Simulation summary

Q: What does RPBE//rev-vdW-DF2 give for the reaction Ir(MeCp)(chd)* → Ir(MeCp)* + chd* on Ir(111) precovered with 1.2 (MeCp) per nm² (1.61 nm² cell, chd: 1,3-cyclohexadiene) (remark: the path may rise further; any barrier to entering the layer is left out; only an estimate, as no saddle converged)?
A: The energy of the transition state relative to the gas-phase reactant is 2.21 eV.

Q: What does RPBE//rev-vdW-DF2 give for CH3CH2OH* → CH3CH2O* + H* on Ru(0001) with 3.1 nm⁻² of preadsorbed N,N'-dimethylacetamidinate (1.59 nm² cell, Me-amd: N,N'-dimethylacetamidinate) (remark: any barrier to entering the layer is left out)?
A: The energy of the transition state relative to the gas-phase reactant is 1.93 eV.

Q: What does rev-vdW-DF2 give for (CH3)3CNH2(ads) → CH3C(CH2)(CH3)NH2(ads) + H(ads) on Rh(111) at a F precoverage of 9.9 nm⁻² (1.01 nm² cell) (remark: this method missed its lab check on clean surfaces' barriers; any barrier to entering the layer is left out)?
A: The energy of the transition state relative to the gas-phase reactant is -1.81 eV.

Q: What does rev-vdW-DF2 give for H2O* → OH* + H* on Mo(321) precovered with 1.2 C6H6/nm² (1.67 nm² cell) (remark: this method missed its lab check on clean surfaces' barriers; any barrier to entering the layer is left out)?
A: The energy of the transition state relative to the gas-phase reactant is -0.45 eV.